{"formula": "zinc-blende GaAs", "sg": "F-43m", "case": "As on Ga's site next to B on Ga's site, charge +1, spin 1/2, about Cs symmetry, nucleus: As with 1 As at 2.49 Å and 3 Ga at 2.49 Å, 4.15 Å from the atom with the most spin, mean of 2 alike", "xc": "DD-PBE0 on HSE06 geometries", "quadrupole coupling constant e²qQ/h of ⁷⁵As [MHz]": 133, "Voronoi spin population of the atom [electrons]": 0.079}